Calculated properties

We ran DFT-HSE06 on Zn2K2O3 [P21/c, monoclinic] and found that its calculated energy gap is 3.14 eV.
We ran DFT-HSE06 on Bi4AsSe4Br [C2/m, monoclinic] (remark: doubtful: the step to a band edge, which was taken from another method's bands, may not hold here) and found that its calculated energy gap is 0.00 eV.
We ran DFT-HSE06 on a SnTiS4(1 1 0) slab [Imma, orthorhombic] (7.5 Å slab) and found that its calculated energy gap is 1.40 eV.
When a B2 TiRu(1 1 0) slab (4.4 Å slab) is calculated with DFT-PBEsol, the calculated energy gap is 0.00 eV. As measured, bulk TiRu (B2, Pm-3m) has a band gap of 0 eV (a metal, no gap).
When Ni3VTe8 [C2/m, monoclinic] is calculated with DFT-HSE06, the calculated energy gap is 0.00 eV.
When Sn2PbZn3As2P4 [I212121, orthorhombic] is calculated with DFT-PBEsol, the calculated energy gap is 0.00 eV.
We ran DFT-PBE on ordered Ge0.5Si0.5O2 [C2, monoclinic] and found that its calculated energy gap is 4.17 eV.
When the (11-20) surface of GaAlN2 [P3m1] (7.9 Å film) is calculated with HSE06@PBE, the calculated energy gap is 3.41 eV.
We ran DFT-HSE06 on In5GaPSbAs4 [Cm] (remark: doubtful: the step to a band edge, which was taken from another method's bands, may not hold here) and found that its calculated energy gap is 0.00 eV.
When a Cd2PbS3(1 0 0) slab [Imm2, orthorhombic] (6.3 Å slab) is calculated with DFT-PBEsol, the calculated energy gap is 1.53 eV.
When the (100) surface of Ta2W [Fmmm] (6.4 Å film) is calculated with DFT-PBEsol, the calculated energy gap is 0.00 eV.
When a thin film exposing the (001) face of ordered Hf0.5Ti0.5O2 (about 7 Å thick, orientation given in the ordered crystal's axes, with selenium in place of the outermost oxygen) is calculated with DFT-HSE06, the calculated energy gap is 2.18 eV.
When RuMoV2 [Fm-3m, cubic] is calculated with DFT (LDA), the calculated energy gap is 0.00 eV.
We ran DFT-PBEsol on a GaBN2(11-20) slab [P3m1, trigonal] (4.3 Å slab) and found that its calculated energy gap is 1.47 eV.
We ran DFT-PBEsol on a MgCd2Se3(1 0 0) slab [I-4m2, tetragonal] (6.4 Å slab) and found that its calculated energy gap is 1.76 eV.
When a (10-10) film of PtSb (about 11 Å thick, with Pb for the outermost Sb) is calculated with DFT-r2SCAN, the calculated energy gap is 0.00 eV.